{"formula": "rhombohedral NaZnSeH", "sg": "R-3m, no. 166", "case": "+1.5% (11-20) biaxial strain", "xc": "DFT (PBEsol)", "static dielectric constant": 11}
{"formula": "monoclinic Rb2LaBiTeS3", "sg": "Pm, no. 6", "xc": "DFT (PBEsol)", "static dielectric constant": 22}
{"formula": "wolframite-type indium orthotantalate", "xc": "DFT (r2SCAN)", "static dielectric constant": 17}
{"formula": "hexagonal RbScTe2", "sg": "P6_3/mmc, no. 194", "case": "+1.6% (0001) biaxial strain", "xc": "DFT (PBEsol)", "static dielectric constant": 16}